Computed values

| crystal | system | method | remark | E(pre-reaction complex) − E(empty glass) − E(free molecule) [eV] |
|---|---|---|---|---|
| organosilicate glass (SiCOH) with CH3/Si = 1 (Si22C22O33H66 model) | reaction Si-CH3 + HCl → Si-Cl + CH4 of one molecule with one Si-CH3 bond, one site picked for a low-lying TS, d(Si–C) = 1.85 Å, attacked Si bound to 2 O + 2 C, leaving C to 3 H + 1 Si, ∠Si–C–X = 111°, 111°, 113° | rev-vdW-DF2 on r²SCAN+rVV10 geometries | not checked against measurements; the glass is a bond-switching model | -0.33 |
| amorphous HfSiO4 | reaction Hf-O + HCl → Hf-Cl + H-O of one molecule with one Hf-O bond, at one 1.99 Å bond picked for a low transition state, with the attacked Hf bonded to 5 O, and the leaving O to 1 Si and 1 Hf at an angle of 109° to the bond | PBE0-D3(BJ) on r²SCAN+rVV10 geometries | not checked against measurements; a learned potential made the glass; the search is unsure in glasses with a metal | -0.49 |
| amorphous SiO2 with one OH group per six Si atoms (Si36O75H6 model) | reaction Si-O + HF → Si-F + H-O of one molecule with one Si-O bond, site selected as typical, Si–O distance 1.61 Å, first shell of 4 O for the attacked Si and 2 Si for the leaving O, Si–O–Si = 156° | r²SCAN on r²SCAN+rVV10 geometries | not checked against measurements; the glass is a bond-switching model | -0.08 |
| amorphous Si-O-C network in which 9% of the atoms are C and none are H (model stoichiometry Si42C10O64) | reaction Si-O + HF → Si-F + H-O of one molecule with one Si-O bond, site selected as typical, Si–O distance 1.63 Å, first shell of 4 O for the attacked Si and 2 Si for the leaving O, Si–O–Si = 134° | r²SCAN+rVV10 | not checked against measurements; the glass is a bond-switching model | -0.45 |
| amorphous SiOCN with 11% H (modelled as Si40O40N18C10H14) | reaction Si-N + H2 → Si-H + H-N of one molecule with one Si-N bond, at one 1.75 Å bond picked for a low product, with the attacked Si bonded to 2 O and 2 N, and the leaving N to 3 Si at angles of 125° and 126° to the bond | PBE0-D3(BJ) on r²SCAN+rVV10 geometries | not checked against measurements; the glass is a bond-switching model | -0.17 |
| porous methylated silica glass (SiCOH) containing two CH3 groups per three Si (modeled by Si27C18O45H54) | reaction Si-O + H2O → Si-OH + H-O of one molecule with one Si-O bond, scissile bond 1.63 Å, one site picked for low product energy, Si reaction center bound to 3 O and 1 C, departing O bound to 2 Si at 160° from the scissile bond | r²SCAN+rVV10 | not checked against measurements; the glass is a bond-switching model | -0.28 |
| glassy SiO2 | reaction Si-O + H2O → Si-OH + H-O of one molecule with one Si-O bond, site selected as typical, Si–O distance 1.63 Å, first shell of 4 O for the attacked Si and 2 Si for the leaving O, Si–O–Si = 142° | PBE0-D3(BJ) on r²SCAN+rVV10 geometries | not checked against measurements; a learned potential made the glass | -0.38 |
| a-SiCN:H with 39 at.% H (modeled as Si36N22C28H54) | reaction Si-N + H2S → Si-SH + H-N of one molecule with one Si-N bond, one Si–N bond (1.71 Å, chosen for a low saddle-point energy), Si under attack 4-fold coordinated by N, leaving N shared by 1 H and 2 Si at 112° and 127° to the bond | rev-vdW-DF2 on r²SCAN+rVV10 geometries | not checked against measurements; the glass is a bond-switching model | -0.38 |
| amorphous Si44N62H26 (a model of SiN:H at 20 at.% H concentration) | reaction Si-N + H2 → Si-H + H-N of one molecule with one Si-N bond, for one representative 1.71 Å Si–N bond, attacked Si coordinated by 4 N, leaving N by 3 Si, at 111° and 131° to the breaking bond | PBE0-D3(BJ) on r²SCAN+rVV10 geometries | not checked against measurements; the glass is a bond-switching model | 0.30 |
| phosphosilicate glass (PSG) with P:Si = 1:8 (Si32P4O74 model) | reaction P-O + HCl → P-Cl + H-O of one molecule with one P-O bond, attack on P with 4 O ligands, at one bond of length 1.58 Å selected for a low TS, leaving O attached to 1 P and 1 Si at 137° relative to the bond | r²SCAN on r²SCAN+rVV10 geometries | not checked against measurements; the glass is a bond-switching model | 0.02 |
| organosilicate glass (SiCOH) with 25% of its bridges as Si-CH2-Si (Si32C16O48H32 model) | reaction Si-O + H2O → Si-OH + H-O of one molecule with one Si-O bond, site selected as typical, Si–O distance 1.63 Å, first shell of 4 O for the attacked Si and 2 Si for the leaving O, Si–O–Si = 144° | rev-vdW-DF2 on r²SCAN+rVV10 geometries | not checked against measurements; the glass is a bond-switching model | -0.39 |
| a-Si:H with C_H = 10 at.% (simulation cell: H12Si108) | reaction Si-H + HF → Si-F + H2 of one molecule with one Si-H bond, at one 1.49 Å bond picked for a low transition state, with the attacked Si bonded to H at 1.49, H at 1.49, Si at 2.30 and Si at 2.30 Å, and the leaving H to Si at 1.49 Å, the 1st of 2 such | rev-vdW-DF2 on r²SCAN+rVV10 geometries | not checked against measurements; a learned potential made the glass; some cells of the glass have a lower form | -0.40 |